DFT results

According to r²SCAN ΔSCF on HSE06 geometries, a Si atom (bonded to 1 H at 1.60 Å, 1 O at 1.61 Å and 2 Si at 2.29 to 2.33 Å; bonded to the added H; 1.2 Å into the Si from the interface) at interstitial H (charge +1; 1.7 Å into the Si from the interface) in a stack of SiO2 on Si(110) (remark: atoms' shifts narrowly missed their lab check; one small model of the interface; a final state kept from drawing electrons into an empty level; the frozen core made Si's shifts 12% too large in test molecules) has a Si 2p binding energy shift with respect to the same atom without the defect of 1.33 eV.
At the DD-PBE0 on HSE06 geometries level, cobalt on the titanium site (Co_Ti) in rutile (O2Ti) (charge -1, spin 2, about D2h symmetry, nucleus: Co with 6 O at 1.97 to 2.01 Å, part of the defect and with the most spin) (remark: transition-metal guests' couplings missed their lab check; the ground state is unsure; the orbital term is left out, and may be large) shows a ⁵⁹Co isotropic hyperfine parameter a of -151 MHz and a b(⁵⁹Co) (defined by A_∥ = a + 2b) of 45.3 MHz.